rhombohedral Na4Tl3InO8 [R-3m, no. 166] by DFT (r2SCAN) => EFG V_zz (Tl) 8.78 ×10²¹ V/m², electric field gradient asymmetry η at the thallium nucleus 0.33, EFG V_zz (In) 3.19 ×10²¹ V/m², electric field gradient asymmetry η at the indium nucleus 0.00, In quadrupolar coupling magnitude 59.5 MHz, highest In NQR frequency 9.92 MHz
orthorhombic La2OSe2 [Ibam, no. 72] by DFT (r2SCAN) => EFG V_zz (La) 17.0 ×10²¹ V/m², electric field gradient asymmetry η at the lanthanum nucleus 0.81, La quadrupolar coupling magnitude 84.8 MHz, highest La NQR frequency 16.9 MHz, EFG V_zz (O) 0.38 ×10²¹ V/m², electric field gradient asymmetry η at the oxygen nucleus 0.16
monoclinic C18H14N4OS [P2_1, no. 4] by r²SCAN+rVV10 => EFG V_zz (O) -14.6 ×10²¹ V/m², electric field gradient asymmetry η at the oxygen nucleus 0.20, O quadrupolar coupling magnitude 9.02 MHz, highest O NQR frequency 2.69 MHz, EFG V_zz (S) -21.4 ×10²¹ V/m², electric field gradient asymmetry η at the sulfur nucleus 0.69
tetragonal ScZr2Sn2 [P4/mbm, no. 127] by DFT (r2SCAN) => EFG V_zz (Sc) 0.50 ×10²¹ V/m², electric field gradient asymmetry η at the scandium nucleus 0.00, Sc quadrupolar coupling magnitude 2.68 MHz, highest Sc NQR frequency 0.575 MHz, EFG V_zz (Zr) 2.49 ×10²¹ V/m², electric field gradient asymmetry η at the zirconium nucleus 0.31
monoclinic CaMgGe2S6 [C2/c, no. 15] by DFT (r2SCAN) => EFG V_zz (Ca) 1.73 ×10²¹ V/m², electric field gradient asymmetry η at the calcium nucleus 0.26, Ca quadrupolar coupling magnitude 1.71 MHz, highest Ca NQR frequency 0.364 MHz, EFG V_zz (Mg) -2.39 ×10²¹ V/m², electric field gradient asymmetry η at the magnesium nucleus 0.05
monoclinic Rb2Li4Gd4S9 [C2/m, no. 12] by DFT (r2SCAN) => EFG V_zz (Rb) -3.20 ×10²¹ V/m², electric field gradient asymmetry η at the rubidium nucleus 0.74, Rb quadrupolar coupling magnitude 10.3 MHz, highest Rb NQR frequency 5.63 MHz
triclinic C15H9BrClN2O3Re [P-1, no. 2] by r²SCAN+rVV10 => EFG V_zz (Re) 14.0 ×10²¹ V/m², electric field gradient asymmetry η at the rhenium nucleus 0.51, Re quadrupolar coupling magnitude 658 MHz, highest Re NQR frequency 189 MHz, EFG V_zz (Br) 29.8 ×10²¹ V/m², electric field gradient asymmetry η at the bromine nucleus 0.03
Sc2PtSi [P21/m] by DFT (r2SCAN) => EFG V_zz (Si) 2.04 ×10²¹ V/m², electric field gradient asymmetry η at the silicon nucleus 0.71
Rb2KOBr [P4/mmm] by r²SCAN+rVV10 => EFG V_zz (Br) -1.47 ×10²¹ V/m², electric field gradient asymmetry η at the bromine nucleus 0.00, Br quadrupolar coupling magnitude 11.0 MHz, highest Br NQR frequency 5.48 MHz
LaMg2Rh2 [I4/mmm] by DFT (r2SCAN) => EFG V_zz (La) 7.25 ×10²¹ V/m², electric field gradient asymmetry η at the lanthanum nucleus 0.00, La quadrupolar coupling magnitude 36.1 MHz, highest La NQR frequency 7.74 MHz, EFG V_zz (Mg) 0.16 ×10²¹ V/m², electric field gradient asymmetry η at the magnesium nucleus 0.00
monoclinic Ag3OsBr2Cl6 [C2/m, no. 12] by r²SCAN+rVV10 => EFG V_zz (Br) -20.7 ×10²¹ V/m², electric field gradient asymmetry η at the bromine nucleus 0.92, Br quadrupolar coupling magnitude 155 MHz, highest Br NQR frequency 87.5 MHz
tetragonal FeNiAs [P4/nmm, no. 129] by DFT (r2SCAN) => EFG V_zz (As) -3.71 ×10²¹ V/m², electric field gradient asymmetry η at the arsenic nucleus 0.00, As quadrupolar coupling magnitude 27.9 MHz, highest As NQR frequency 13.9 MHz